First-principles data

At the GGA-PBE level, Sn substituting for Sb in GaSb (Cmc21) (under -1% of biaxial strain in the (10-10) plane, 6.25% Sn) shows a calculated occupied-unoccupied gap of 0.000 eV. According to PBEsol+D3(BJ), antimony on the tellurium site (SbTe) in orthorhombic HgCdSeTe (No. 25) (dopant: Sb, 25%) has a calculated occupied-unoccupied gap of 0.000 eV. According to GGA-PBE, orthorhombic InGaPAs (No. 24) has a calculated occupied-unoccupied gap of 0.193 eV. According to DFT-LDA, trigonal ZrSnS₂Se₂ (No. 156) has a calculated occupied-unoccupied gap of 0.031 eV. At the BLYP level, a neutral missing oxygen atom (VO) (site 1 of 4) in monoclinic Bi₂ZrWO₈ (No. 5) (24 atoms/cell) shows a calculated occupied-unoccupied gap of 0.725 eV. At the HSE level, trigonal ordered HgS₀.₅Se₀.₅ (No. 156) shows a calculated occupied-unoccupied gap of 0.000 eV. At the GGA-PBEsol level, Sb2Se25 (P1) (close pair) shows a calculated occupied-unoccupied gap of 0.000 eV. At the TPSS level, arsenic on the silicon site (AsSi) (site 1 of 5) in monoclinic ordered Ge₀.₃₇₅Si₀.₆₂₅ (No. 6) (dopant: As, 10%) shows a calculated occupied-unoccupied gap of 0.000 eV. According to GGA-PBEsol, a neutral tellurium self-interstitial (Teᵢ) in rhombohedral Cd₆Se₅Te (No. 146) (24 atoms/cell) has a calculated occupied-unoccupied gap of 0.067 eV. According to HSE, P substituting for Si (site 2 of 2) in Ge3Si (P3m1) (12.5% P) has a calculated occupied-unoccupied gap of 0.000 eV. According to HSE06@PBE, fluorine on the oxygen site (FO) in orthorhombic Li₂PdO₂ (No. 71) (sublattice concentration 1/18) has a calculated occupied-unoccupied gap of 1.109 eV, a net spin magnetic moment per cell of 1 μ_B and a largest local spin magnetic moment μ_spin of 0.295 μ_B. According to HSEsol, a neutral silicon-on-chromium antisite (SiCr) in C40 chromium disilicide (27 atoms/cell) has a calculated occupied-unoccupied gap of 0.200 eV.